Q: What does DFT-HSE06 give for CoGaAlO4 (space group P41)?
A: The calculated energy gap is 3.63 eV.

Q: What does DFT-HSE06 give for Na2SrCoO4 (space group I-4)?
A: The calculated energy gap is 2.69 eV.

Q: What does r²SCAN+U give for KUPuBr6 (space group P-31c)?
A: The calculated energy gap is 0.86 eV.

Q: What does DFT-HSE06 give for CeBr2Cl6 (space group C2/c)?
A: The calculated energy gap is 1.73 eV.

Task: estimate the DFT-HSE06 result for Rb2TlTiI6 (space group P-1).
Answer: calculated energy gap 2.35 eV

Task: estimate the DFT-HSE06 result for Cs3Ba2NpO6 (space group C2/m).
Answer: calculated energy gap 2.72 eV

Task: estimate the DFT-r2SCAN result for BaPt3Al5 (space group Cmcm).
Answer: calculated energy gap 0.00 eV

Task: estimate the DFT-HSE06 result for Ag2TaSbO6 (space group Fm-3m).
Answer: calculated energy gap 3.48 eV

Q: What does DFT-r2SCAN give for Ba2Pt6InSi (space group C2/m)?
A: The calculated energy gap is 0.00 eV.

Task: estimate the DFT-HSE06 result for C12H24MnN10O8 (space group P-1).
Answer: calculated energy gap 3.54 eV

Q: What does DFT-HSE06 give for K3Tl3CaBr8 (space group R-3m)?
A: The calculated energy gap is 4.36 eV.

Q: What does r²SCAN+rVV10 give for C11H11ClN2Sn (space group P-1)?
A: The calculated energy gap is 2.18 eV.